glassy Al32.7La11.5O35.2N20.7 by r2SCAN (remark: a learned potential made the glass) -> low-frequency dielectric constant 16.3
glassy Si-B-Zn-O (cation ratio Si:B:Zn = 40:39:21) by r2SCAN (remark: a learned potential made the glass) -> low-frequency dielectric constant 5.34
glassy germanium-tellurium-selenium-sulfur (50 at.% Ge, 13 at.% Te, 16 at.% Se and 21 at.% S) by r2SCAN (remark: a learned potential made the glass) -> low-frequency dielectric constant 22.4
glassy ITO (In:Sn = 67:33) by r2SCAN (remark: a learned potential made the glass) -> low-frequency dielectric constant 16.3
glassy Si30.7Mg9.7O37N22.7 by r2SCAN (remark: a learned potential made the glass) -> low-frequency dielectric constant 7.55
glassy Hf-Pb-Si-O (cation ratio Hf:Pb:Si = 65:25:10) by r2SCAN (remark: a learned potential made the glass) -> low-frequency dielectric constant 18.3
glassy germanium-arsenic-tellurium-selenium (50 at.% Ge, 17 at.% As, 9 at.% Te and 24 at.% Se) by r2SCAN (remark: a learned potential made the glass) -> low-frequency dielectric constant 20.3
glassy Ta-Zr-Hf-O (cation ratio Ta:Zr:Hf = 59:28:13) by r2SCAN (remark: a learned potential made the glass) -> low-frequency dielectric constant 22.4
glassy Al-Ti-Hf-O (cation ratio Al:Ti:Hf = 69:24:7) by r2SCAN (remark: a learned potential made the glass) -> low-frequency dielectric constant 14.1
glassy Si26.4Al13O37.6N23.1 by r2SCAN (remark: a learned potential made the glass) -> low-frequency dielectric constant 6.92
glassy Al21.2Si20.4O29.8N28.6 by r2SCAN (remark: a learned potential made the glass) -> low-frequency dielectric constant 8.59
amorphous In33Ga26Sn22Zn19 oxide by r2SCAN (remark: a learned potential made the glass) -> low-frequency dielectric constant 15.3
glassy Al-Mg-Hf-Nb-O (cation ratio Al:Mg:Hf:Nb = 50:23:22:5) by r2SCAN (remark: a learned potential made the glass) -> low-frequency dielectric constant 11.9
glassy Si28.7Al11.7O29.2N30.4 by r2SCAN (remark: a learned potential made the glass) -> low-frequency dielectric constant 7.06
glassy (Y0.59Al0.41)2O3 by r2SCAN (remark: a learned potential made the glass) -> low-frequency dielectric constant 14.0
glassy Sn-Zn-Ge-O (cation ratio Sn:Zn:Ge = 61:25:14) by r2SCAN (remark: a learned potential made the glass) -> low-frequency dielectric constant 14.2